DFT results

MoO(OH)I2* + H* -> MoOI2* + H2O* on Mo (321) was studied in harmonic transition-state theory on rev-vdW-DF2 (remark: this method missed its lab check on barriers; a bond is so stretched that an adsorbate may be little more than its pieces; the path may rise further; the barrier may be far too high, as the path may not begin at the reactant's lowest pose; only an estimate, as no saddle converged), where its log₁₀(k1/s⁻¹), forward step, per site with θ = 1 for each adsorbed reactant, T = 200 °C equals -6.8, its log₁₀(k1/s⁻¹), forward step, per site with θ = 1 for each adsorbed reactant, T = 300 °C equals -3.3, its log₁₀(k1/s⁻¹), forward step, per site with θ = 1 for each adsorbed reactant, T = 400 °C equals -0.9 and its log₁₀(k_−1/s⁻¹), reverse step, per site with θ = 1 for each reacting adsorbate, T = 300 °C equals 6.0.
Within harmonic transition-state theory on rev-vdW-DF2, the elementary step CpH* → (Cp)* + H* over Ru(10-11) (remark: this method missed its lab check on barriers) is found to have a decadic logarithm of the forward rate coefficient in s⁻¹ at 200 °C of 11.2, a decadic logarithm of the forward rate coefficient in s⁻¹ at 300 °C of 11.6, a decadic logarithm of the forward rate coefficient in s⁻¹ at 400 °C of 11.9, a log₁₀(k_−1/s⁻¹), reverse step, per site with θ = 1 for each reacting adsorbate, T = 300 °C of 4.6 and a log10 of the reactive sticking coefficient at 300 °C of 0.0.